DFT results

Experiment gives MnTe (NiAs type, P63/mmc) an ordered moment of 5 μB (for Mn).
Task: estimate the DFT-HSE06 result for tetragonal manganese monotelluride in I-4m2, tetragonal.
Answer: maximum atom-resolved spin moment 4.395 μB

Q: What does DFT-PBE give for Ti4CN3 in Cmmm?
A: The cell length a is 6.041 Å, the unit-cell parameter b is 8.539 Å, the lattice constant c is 3.014 Å, the density is 5.244 g/cm³, the average nearest-neighbour interatomic distance is 2.125 Å and the d_min(C–first shell) is 2.113 Å.

Q: What does DFT-PBE give for orthorhombic Cs3Cl2Br in Immm, orthorhombic (-3.6% uniaxial strain along [100], other dimensions held) (remark: doubtful)?
A: The orientationally averaged effective hole mass (harmonic average) is 1.942 m0.

Q: What does HSE06@PBE give for monoclinic SnGeSSe in Pm, monoclinic (+2.25% shear strain between [010] and [100])?
A: The theoretical band gap E_g is 1.0 eV.